PBE run on Co1 Ni1 Ru2 (#187), at the lattice parameters of MoRu2Ni finished: ω_p ∥ c = 3.749 eV, ρ_0λ averaged over transport directions = 6.950 10⁻¹⁶ Ω m², basal-plane resistivity scaling figure of merit (ρ_0λ) = 5.694 10⁻¹⁶ Ω m², c-axis resistivity–mean free path product = 12.43 10⁻¹⁶ Ω m²
PBE run on Co3 Mn1 (#187) finished: ω_p ∥ c = 4.604 eV, ρ_0λ averaged over transport directions = 5.660 10⁻¹⁶ Ω m², basal-plane resistivity scaling figure of merit (ρ_0λ) = 4.877 10⁻¹⁶ Ω m², c-axis resistivity–mean free path product = 8.339 10⁻¹⁶ Ω m²
PBEsol run on Ni1 Pd1 (#187) finished: ω_p ∥ c = 6.071 eV, ρ_0λ averaged over transport directions = 5.271 10⁻¹⁶ Ω m², basal-plane resistivity scaling figure of merit (ρ_0λ) = 5.639 10⁻¹⁶ Ω m², c-axis resistivity–mean free path product = 4.662 10⁻¹⁶ Ω m², polycrystalline Poisson's ratio ν (Hill average) = 0.360, aggregate compressional wave velocity V_P = 5.199 km/s
PBE run on Ag1 Co2 Ni1 (#99) finished: ω_p ∥ c = 5.299 eV, ρ_0λ averaged over transport directions = 7.108 10⁻¹⁶ Ω m², basal-plane resistivity scaling figure of merit (ρ_0λ) = 5.963 10⁻¹⁶ Ω m², c-axis resistivity–mean free path product = 11.54 10⁻¹⁶ Ω m²
PBEsol run on Fe1 Ni2 Pt1 (#166) finished: ω_p ∥ c = 4.857 eV, ρ_0λ averaged over transport directions = 6.384 10⁻¹⁶ Ω m², basal-plane resistivity scaling figure of merit (ρ_0λ) = 5.358 10⁻¹⁶ Ω m², c-axis resistivity–mean free path product = 10.34 10⁻¹⁶ Ω m²
PBEsol run on Co1 Fe1 (#166) finished: ω_p ∥ c = 5.719 eV, ρ_0λ averaged over transport directions = 5.526 10⁻¹⁶ Ω m², basal-plane resistivity scaling figure of merit (ρ_0λ) = 5.097 10⁻¹⁶ Ω m², c-axis resistivity–mean free path product = 6.645 10⁻¹⁶ Ω m²
PBEsol run on Fe1 Ni2 (#139), at the lattice parameters of PtNi2 finished: ω_p ∥ c = 5.187 eV, ρ_0λ averaged over transport directions = 7.423 10⁻¹⁶ Ω m², basal-plane resistivity scaling figure of merit (ρ_0λ) = 6.118 10⁻¹⁶ Ω m², c-axis resistivity–mean free path product = 12.94 10⁻¹⁶ Ω m²
PBE run on Fe1 Ni1 Pt2 (#123), under 1.5 GPa pressure finished: ω_p ∥ c = 5.658 eV, ρ_0λ averaged over transport directions = 8.393 10⁻¹⁶ Ω m², basal-plane resistivity scaling figure of merit (ρ_0λ) = 8.052 10⁻¹⁶ Ω m², c-axis resistivity–mean free path product = 9.171 10⁻¹⁶ Ω m²
PBEsol run on Co1 Ni2 Ru1 (#166), at the lattice parameters of FeCoNi2 finished: ω_p ∥ c = 4.972 eV, ρ_0λ averaged over transport directions = 5.008 10⁻¹⁶ Ω m², basal-plane resistivity scaling figure of merit (ρ_0λ) = 4.321 10⁻¹⁶ Ω m², c-axis resistivity–mean free path product = 7.340 10⁻¹⁶ Ω m²
PBEsol run on TaMo3 (P4/mmm) (remark: doubtful) finished: ω_p ∥ c = 7.803 eV
PBE+D3(BJ) run on Se3 Ta1 Te1 W1 (#156) (remark: doubtful) finished: ω_p ∥ c = 0.296 eV, c-axis resistivity–mean free path product = 733.6 10⁻¹⁶ Ω m²
PBE run on fct iron platinum, under 10 GPa pressure finished: ω_p ∥ c = 6.114 eV, ρ_0λ averaged over transport directions = 7.640 10⁻¹⁶ Ω m², basal-plane resistivity scaling figure of merit (ρ_0λ) = 6.780 10⁻¹⁶ Ω m², c-axis resistivity–mean free path product = 10.24 10⁻¹⁶ Ω m²
PBE run on Ru2PtNi (P3m1) (remark: doubtful) finished: ω_p ∥ c = 5.375 eV
PBE run on Ni3 Pt1 (#187), at the lattice parameters of Ni3Fe finished: ω_p ∥ c = 5.781 eV, ρ_0λ averaged over transport directions = 4.807 10⁻¹⁶ Ω m², basal-plane resistivity scaling figure of merit (ρ_0λ) = 4.713 10⁻¹⁶ Ω m², c-axis resistivity–mean free path product = 5.006 10⁻¹⁶ Ω m²
rev-vdW-DF2 run on iron monotelluride (#129), at the lattice parameters of FeSe finished: ω_p ∥ c = 4.362 eV, ρ_0λ averaged over transport directions = 15.15 10⁻¹⁶ Ω m², basal-plane resistivity scaling figure of merit (ρ_0λ) = 14.86 10⁻¹⁶ Ω m², c-axis resistivity–mean free path product = 15.76 10⁻¹⁶ Ω m²
PBEsol run on cobalt monoaluminide (#156) finished: ω_p ∥ c = 4.954 eV, ρ_0λ averaged over transport directions = 8.947 10⁻¹⁶ Ω m², basal-plane resistivity scaling figure of merit (ρ_0λ) = 8.393 10⁻¹⁶ Ω m², c-axis resistivity–mean free path product = 10.31 10⁻¹⁶ Ω m²
PBEsol run on Ni3 Pd1 (#123) finished: ω_p ∥ c = 5.869 eV, ρ_0λ averaged over transport directions = 5.297 10⁻¹⁶ Ω m², basal-plane resistivity scaling figure of merit (ρ_0λ) = 4.841 10⁻¹⁶ Ω m², c-axis resistivity–mean free path product = 6.525 10⁻¹⁶ Ω m²
PBEsol run on Cu1 Ni1 (#164), at the lattice parameters of NiPt finished: ω_p ∥ c = 4.856 eV, ρ_0λ averaged over transport directions = 8.621 10⁻¹⁶ Ω m², basal-plane resistivity scaling figure of merit (ρ_0λ) = 7.773 10⁻¹⁶ Ω m², c-axis resistivity–mean free path product = 11.03 10⁻¹⁶ Ω m²
PBEsol run on Al1 Co2 Ir1 (#123) finished: ω_p ∥ c = 3.987 eV, ρ_0λ averaged over transport directions = 6.931 10⁻¹⁶ Ω m², basal-plane resistivity scaling figure of merit (ρ_0λ) = 5.982 10⁻¹⁶ Ω m², c-axis resistivity–mean free path product = 10.15 10⁻¹⁶ Ω m², polycrystalline Poisson's ratio ν (Hill average) = 0.284, aggregate compressional wave velocity V_P = 5.850 km/s
PBEsol run on Al1 Pt1 Ru1 Ti1 (#99) (remark: doubtful) finished: ω_p ∥ c = 1.278 eV, c-axis resistivity–mean free path product = 88.94 10⁻¹⁶ Ω m²
PBE run on L10 NiPt finished: ω_p ∥ c = 6.628 eV, ρ_0λ averaged over transport directions = 4.992 10⁻¹⁶ Ω m², basal-plane resistivity scaling figure of merit (ρ_0λ) = 4.974 10⁻¹⁶ Ω m², c-axis resistivity–mean free path product = 5.028 10⁻¹⁶ Ω m²
PBEsol run on CoNiCu (P3m1) finished: ω_p ∥ c = 6.052 eV, ρ_0λ averaged over transport directions = 6.140 10⁻¹⁶ Ω m², basal-plane resistivity scaling figure of merit (ρ_0λ) = 5.649 10⁻¹⁶ Ω m², c-axis resistivity–mean free path product = 7.434 10⁻¹⁶ Ω m²
PBEsol run on Al1 Co1 Ni1 Ru1 (#119) finished: ω_p ∥ c = 4.051 eV, ρ_0λ averaged over transport directions = 7.870 10⁻¹⁶ Ω m², basal-plane resistivity scaling figure of merit (ρ_0λ) = 7.197 10⁻¹⁶ Ω m², c-axis resistivity–mean free path product = 9.677 10⁻¹⁶ Ω m²